Computed values

compound; system; functional; remark; ¹¹⁵In nuclear quadrupole coupling constant (C_Q) [MHz]
In-Zn-O in the amorphous phase (In:Zn at. ratio 5:1); In atom (bonded to 5 O at 2.09 to 2.16 Å) (the higher in coupling of 2 such), pristine structure from quench run 4; HSE06 on r²SCAN geometries; "such values missed their lab check, which had only other elements; a learned potential made the glass"; 228